Simulation summary

According to HSE06-D3(BJ) on r²SCAN+rVV10 geometries, MoSSe (Se-Mo-S upward) atop MoSSe (S-Mo-Se upward) in the stacking halfway from AbA BcB to AbA CaC (8 GPa pressure applied perpendicular to the layers, first letter is the lowest site, anion sites in capitals) (remark: not checked against measurements; sensitive to the layer spacing, which this method didn't relax) has an energy (enthalpy) difference with respect to the AbA BcB configuration of 78.38 meV per unit cell.